Calculated properties

According to DFT-PBEsol, L10 PtCo (collinear AFM, moments changing sign from one (100) plane to the next) (remark: doubtful: it includes the strain energy of another functional's geometry) has an energy relative to the ferromagnetic start of 103.9 meV per Co atom.